DFT results

Task: estimate the r2SCANh result for RaSr3Ti4O12 in P4/mmm.
Answer: net moment 0.00 μB per atom

Q: What does r2SCAN+U give for magnesium chromite (MgCr$_2$O$_4$) in Fd-3m?
A: The net moment is 0.00 μB per atom.

Task: estimate the r2SCAN+rVV10 result for MoIn$_2$O$_6$ in P4$_2$/mnm.
Answer: net moment 0.00 μB per atom

Q: What does r2SCAN give for Ti$_3$HfN in Pm?
A: The net moment is 0.00 μB per atom.